Computed values

CaCuAuSn₂ (P2/c)
functional: r2SCAN meta-GGA
formation enthalpy: -0.42 eV per atom

Ti₄PdPtNi₂Si₄ (Pm)
functional: r2SCAN meta-GGA
formation enthalpy: -0.83 eV per atom

Hg₃Cd₃SSe₅ (P3m1)
functional: AM05
remark: doubtful: it includes the strain energy of another functional's geometry
formation enthalpy: -0.38 eV per atom

Pb₂SeS₃ (Pmc2₁)
functional: LAK
remark: doubtful: it includes the strain energy of another functional's geometry
formation enthalpy: -0.46 eV per atom

Ba4BiTe2Br (I4/mmm)
functional: r2SCAN meta-GGA
formation enthalpy: -1.94 eV per atom

Mn2Zn5Ga (Pbam)
functional: PET-OMat-S (machine-learned potential)
formation enthalpy: -0.07 eV per atom

Pd5AuIn4 (Immm)
functional: MACE-MPA-0 (machine-learned potential)
formation enthalpy: -0.38 eV per atom

Ti₅Au (P4/mmm)
functional: optB88-vdW
remark: doubtful: it includes the strain energy of another functional's geometry
formation enthalpy: -0.15 eV per atom